DFT results

hexagonal GaN, Zn_Ga–H_i, q = 0, C3v by PBEsol at r2SCAN's lattice -> bond length H-N (at the defect) 1.027 Å
β-Si3N4 [P63/m], Mg on Si's site next to interstitial H, charge 0, Cs symmetry by RPBE at r2SCAN's lattice -> bond length H-N (at the defect) 1.035 Å